Computed values

compound; space group; method; result
Sr₄AlRuO₈; Cmmm; DFT (r2SCAN); "rms vibrational amplitude of Sr in the a direction at 298 K 0.078 Å; square root of the b-axis mean-square displacement of Sr at 298 K 0.066 Å; u_rms,∥c(Sr, 298 K) 0.078 Å; rms vibrational amplitude of Al in the a direction at 298 K 0.060 Å; square root of the b-axis mean-square displacement of Al at 298 K 0.066 Å; u_rms,∥c(Al, 298 K) 0.060 Å"
Li-exchanged natrolite (Li₂Al₂Si₃O₁₀·2H₂O); -; DFT (r2SCAN); "rms vibrational amplitude of O in the a direction at 298 K 0.118 Å; square root of the b-axis mean-square displacement of O at 298 K 0.118 Å; u_rms,∥c(O, 298 K) 0.123 Å"
CuZnF4; C2/c; DFT (r2SCAN); "rms vibrational amplitude of F in the a direction at 298 K 0.110 Å; square root of the b-axis mean-square displacement of F at 298 K 0.123 Å; u_rms,∥c(F, 298 K) 0.110 Å"
Fe3TiO6; P1; r2SCAN+U; "rms vibrational amplitude of Fe in the a direction at 298 K 0.067 Å; square root of the b-axis mean-square displacement of Fe at 298 K 0.069 Å; u_rms,∥c(Fe, 298 K) 0.072 Å; rms vibrational amplitude of Ti in the a direction at 298 K 0.064 Å; square root of the b-axis mean-square displacement of Ti at 298 K 0.066 Å; u_rms,∥c(Ti, 298 K) 0.066 Å"
LuAP (LuAlO₃); -; DFT (r2SCAN); "rms vibrational amplitude of O in the a direction at 298 K 0.064 Å; square root of the b-axis mean-square displacement of O at 298 K 0.065 Å; u_rms,∥c(O, 298 K) 0.065 Å"
Ca2BiGaO6; P21/c; DFT (r2SCAN); "rms vibrational amplitude of Ca in the a direction at 298 K 0.082 Å; square root of the b-axis mean-square displacement of Ca at 298 K 0.078 Å; u_rms,∥c(Ca, 298 K) 0.086 Å; rms vibrational amplitude of Bi in the a direction at 298 K 0.058 Å; square root of the b-axis mean-square displacement of Bi at 298 K 0.055 Å; u_rms,∥c(Bi, 298 K) 0.057 Å"
Ca₂NiTe₄O₁₀Cl₂; P1̄; r2SCAN+U; "rms vibrational amplitude of Te in the a direction at 298 K 0.087 Å; square root of the b-axis mean-square displacement of Te at 298 K 0.094 Å; u_rms,∥c(Te, 298 K) 0.096 Å; rms vibrational amplitude of Cl in the a direction at 298 K 0.131 Å; square root of the b-axis mean-square displacement of Cl at 298 K 0.146 Å; u_rms,∥c(Cl, 298 K) 0.195 Å"
BaCaMgSbP; Cmc2₁; r2SCAN+rVV10; "rms vibrational amplitude of Ba in the a direction at 298 K 0.098 Å; square root of the b-axis mean-square displacement of Ba at 298 K 0.109 Å; u_rms,∥c(Ba, 298 K) 0.132 Å; rms vibrational amplitude of Ca in the a direction at 298 K 0.100 Å; square root of the b-axis mean-square displacement of Ca at 298 K 0.121 Å; u_rms,∥c(Ca, 298 K) 0.100 Å"